Calculated properties

Th₇Pt₃ in P6₃mc
functional: r²SCAN+rVV10
formation energy: -0.8 eV/atom

MoS2: monolayer MoS2 with 1 Ni and 3 O added, structure 677d2c
functional: PBEsol
energy change from the start: 2.34 eV

K2Ca2Si2O7 in P-31m
functional: DD-r²SCANH
calculated band-gap energy: 8.7 eV

Cs2CaI4 in I4/mmm
functional: TASK
calculated direct–fundamental bandgap difference (TASK): 0.14 eV

Pt₂ZnGa in P4/mmm, (102)-oriented surface
functional: PET-MAD, on a structure that it relaxed and DFT didn't
carbon adatom adsorption energy Ead predicted by an ML potential on its own relaxed structure: 3.45 eV
energy of adsorption of CH₃ from a machine-learning force field (MLFF) at the MLFF-relaxed geometry: 0.59 eV
adsorption energy difference E_ads(C) − E_ads(CH₃) from MLIP relaxations: 2.86 eV

lead zinc vanadate hydroxide in Pnma
functional: r2SCAN
formation energy: -1.9 eV/atom

YWN₃ in Cc
functional: r2SCAN
calculated Eg^dir: 2.07 eV

Cu3MgScSe4 in P-43m
functional: r2SCAN
crystallographic density Dx: 4.86 g/cc
decomposition energy (negative if stable): 96 meV per atom
cohesive energy per atom: 3.92 eV/atom

Th₂ZnP₂O₂ in P4̄m2, start: r²SCAN
functional: G0W0@r²SCAN
lowest direct r2SCAN+G0W0 bandgap: 0.88 eV
minimum direct gap minus fundamental gap from G0W0 on top of r2SCAN: 0.00 eV

PtIrCl₈ in C2/m
functional: HSE06
calculated Eg^dir: 1.99 eV

Sr₃ErCrO₆ in R3̄c
functional: r2SCAN
crystallographic density Dx: 6.24 g/cc
decomposition energy (negative if stable): -34 meV per atom

ReSiN₃ in P3̄m1, (0001)-oriented surface
functional: r²SCAN+rVV10
specific surface energy: 0.2 J/m2